Simulation summary

Task: estimate the PBEsol result for a Ga substitutional on Cd (GaCd) in Bi2Cd (space group I4122, #98) (1 in 8).
Answer: substitution energy E_sub 0.1 eV